When Zn2Al2S5 in C2 (temperature: 300, grain: 20, mass of: Al, mass: 65.4) is calculated with Boltzmann equation in r²SCAN, with Al's mass set to 65.4, the mean lattice thermal conductivity in grains of 20 nm at 300 K by the Boltzmann equation in r2SCAN, with one element's mass changed is 1.87 W/(m K). We ran DFT (r2SCAN) on the (001) surface of Sc5SbTe4 in I4/m and found that its work function is 3.19 eV. We ran r²SCAN with independent particles and r²SCANh's gap, where absorption reaches 1 per μm on Zn3TeSe2 in Cc (gap: own, wavelength: 589, thickness: 500) and found that its photon energy at which absorption reaches 1 per μm is 2.37 eV. We ran hybrid DFT (HSE06) on Pt3Mg2O8 in R-3m and found that its calculated band gap is 3.51 eV.